Simulation summary

tetragonal MoNiTi4 [P4/mmm, no. 123], neutral Mo vacancy (VMo), 24-atom cell, chemical potentials of the pure elements by DFT (r2SCAN) → E_f 1.37 eV
orthorhombic Co5Mn6Ni(001) [Immm, no. 71], 18.0 Å thick by hybrid DFT (HSE06) → density of states within about 0.2 eV of the Fermi energy 0.415 states/eV per atom, near-EF spin polarization -52.44 %, largest local spin magnetic moment μ_spin 3.922 μ_B
trigonal C3NbTaV [P3m1, no. 156], neutral antisite Ta on the Nb sublattice (Ta_Nb) (site 2 of 2), 48-atom cell, chemical potentials of the pure elements by DFT (r2SCAN) → E_f -0.14 eV
tetragonal ordered ZrPdCuGa0.5Al0.5 [P-4m2, no. 115] by DFT-PBEsol → density of states within about 0.4 eV of the Fermi energy 0.412 states/eV per atom
monoclinic AuPd6Sb2(010) [C2/m, no. 12], 8.3 Å thick by PET-OMat-S (machine-learned potential) → specific surface energy 1.00 J/m^2
Chevrel phase CaMo6Se8, Te-for-Se substitution (TeSe) (next to 1 Ca and 3 Mo), 1 of 16 replaced by BLYP (remark: doubtful: it includes the strain energy of another functional's geometry) → substitution energy E_sub 1.08 eV
NiSiW, thin film exposing the (001) face, ~10 Å thick, indexed on the ordered crystal's axes by hybrid DFT (HSE06) → density of states within about 0.2 eV of the Fermi energy 0.410 states/eV per atom
trigonal ordered Mg0.5Cd0.25Hg0.25Te(11-20) [P3m1, no. 156], 6.9 Å thick by SOGGA → EA 3.62 eV
tetragonal ordered In0.75Ga0.25As [P-4m2, no. 115], Sn-for-In substitution (SnIn) (site 3 of 3), 1 of 12 replaced by DFT (r2SCAN) (remark: doubtful) → substitution energy E_sub 1.10 eV
trigonal Au7In6Sb2 [P-3m1, no. 164] by PET-OMAD-S (machine-learned potential) → lowest optical phonon frequency at Γ (imaginary shown as negative) 17.29 cm⁻¹
trigonal Na3InCl6 [P-31c] by SevenNet-l3i5 (machine-learned potential) → average volume per atom 26.7 Å³ per atom
orthorhombic As4Ni2Sr2TaTi [C222, no. 21] by SCAN+rVV10 → E_f -0.83 eV per atom
orthorhombic Pb2SSeSnTe [Cmcm, no. 63] by DFT (r2SCAN) → effective mass of electrons 0.19 m_0
rhombohedral ordered Hg0.5Zn0.5Se0.5Te0.5 [R3m, no. 160], neutral Hg vacancy (VHg) (next to 3 Se and 1 Te), 32-atom cell, chemical potentials of the pure elements by MACE-MPA-0 (machine-learned potential) → E_f 0.77 eV
F6IrK, thin film exposing the (11-20) face, ≈8-Å-thick layer with the outermost F substituted by Cl, indices in the ordered crystal's lattice basis by optPBE-vdW → largest local spin magnetic moment μ_spin 1.113 μ_B
rhombohedral Co2Fe3Ni2 [R3m, no. 160] by DFT-PBEsol → a-axis length 2.463 Å, c lattice constant 42.83 Å
Mg6Ag5Sn [C2/m], neutral Mg vacancy (14-fold site), 24-atom cell by DFT (r2SCAN) → density of states within about 0.4 eV of the Fermi energy 0.291 states/eV per atom
rhombohedral Ba2GaGePt6 [R-3m, no. 166], Rb-for-Ba substitution (RbBa), 1 of 6 replaced by hybrid DFT (HSE06) → density of states within about 0.4 eV of the Fermi energy 0.295 states/eV per atom
orthorhombic GaSe2Y3(010) [Immm, no. 71], 8.6 Å thick by DFT-PBEsol → specific surface energy 0.79 J/m^2
InSnTe, Sb-for-Sn substitution (SbSn) in a sheet, 1 of 8 replaced by SG4 → work function 3.94 eV
trigonal AlGa4La3O14Sn [P3, no. 143] by DFT-PBEsol (remark: doubtful) → direction-averaged hole mass mh (harmonic mean) 3.621 m_0
cubic Li3Tl [Fm-3m, no. 225], neutral Li vacancy (VLi) (next to 4 Li and 4 Tl), 32-atom simulation cell by BLYP → density of states within about 0.4 eV of the Fermi energy 0.405 states/eV per atom
tetragonal Ni12Zr [I4/mmm, no. 139], neutral Ni vacancy (VNi) (12-fold site), 26-atom simulation cell by hybrid DFT (HSE06) → density of states within about 0.4 eV of the Fermi energy 0.343 states/eV per atom, near-EF spin polarization -12.15 %, total spin magnetic moment of the cell 16.48 μ_B, largest local spin magnetic moment μ_spin 0.965 μ_B
orthorhombic AlGaMgO4 [Imma, no. 74] by DFT (LDA) (remark: doubtful: it includes the strain energy of another functional's geometry) → E_f -2.91 eV per atom
CdGaAsSe [R3m] by hybrid DFT (HSE06) → average volume per atom 25.6 Å³ per atom
rhombohedral FGeSr [R-3m, no. 166] by PET-MAD-S 1.6 (machine-learned potential) → C44 39.72 GPa, Poisson's ratio νH in the Hill approximation 0.247, polycrystalline P-wave velocity 4.773 km s⁻¹, S-wave velocity of the polycrystalline material 2.765 km s⁻¹, θD from elastic constants 332.4 K
triclinic Ba2BrCClN2 [P1, no. 1] by evGW0+BSE → binding energy of the lowest Q = 0 exciton 1.000 eV, n at 589 nm including e–h interaction 1.878
Co5Pt6Cu [Cmmm], (010) surface, 5.7 Å film by PBEsol+DMFT → theoretical E_gap 0.00 eV
monoclinic AgZn4(100) [C2/m, no. 12], 11.8 Å thick by DFT (LDA) → work function 4.20 eV
tetragonal Ag2Au4Ca [I4/mmm, no. 139], neutral Au vacancy (VAu), 28-atom simulation cell by DFT (r2SCAN) → density of states within about 0.4 eV of the Fermi energy 0.308 states/eV per atom
tetragonal Ba2CuSr2 [P4/mmm, no. 123] by hybrid DFT (HSE06) (remark: doubtful: it includes the strain energy of another functional's geometry) → E_f 0.00 eV per atom
tetragonal AuRu2Y3 [P4/mmm, no. 123] by SOGGA → density of states within about 0.4 eV of the Fermi energy 0.535 states/eV per atom